## zinc germanium dinitride (ZnGeN2) (I-42d, no. 122), (110)-oriented surface
DFT (r2SCAN) results
surface energy σ: 1.94 J/m²

## LiMg4Zn2AlO8 (I4/mmm, no. 139), (110)-oriented surface
r2SCAN+rVV10 results
surface energy σ: 1.17 J/m²

## Hf2Hg2N (P-3m1), (01-14) surface
DFT (r2SCAN) results
surface energy σ: 1.29 J/m²

## tantalum diarsenide (TaAs2) (C2/m, no. 12), (111)-oriented surface
DFT (r2SCAN) results
surface energy σ: 1.38 J/m²

## MgHfO3 (R3c), (01-12) surface
DFT (r2SCAN) results
remark: may be polar
surface energy σ: 1.95 J/m²

## CuTe (R-3m), (0001) surface
r2SCAN+D4 results
remark: perhaps lowered by a distortion
surface energy σ: 0.20 J/m²

## La2AlRhO6 (R-3), (11-20) surface
DFT (r2SCAN) results
surface energy σ: 1.46 J/m²

## Ga2GeSe4 (P-3m1, no. 164), (0001)-oriented surface
r2SCAN+D4 results
surface energy σ: 0.12 J/m²

## LiSrCaMg2AlN4 (P2_1/m, no. 11), (201)-oriented surface
DFT (r2SCAN) results
surface energy σ: 1.14 J/m²

## Ti4Fe3Co (R-3m, no. 166), (01-15)-oriented surface
DFT (r2SCAN) results
surface energy σ: 2.54 J/m²

## MgAs2O6 (P-31m, no. 162), (10-11)-oriented surface
DFT (PBEsol) results
surface energy σ: 0.97 J/m²

## GaHf6N3 (P2_1/m, no. 11), (20-1)-oriented surface
DFT (r2SCAN) results
surface energy σ: 1.60 J/m²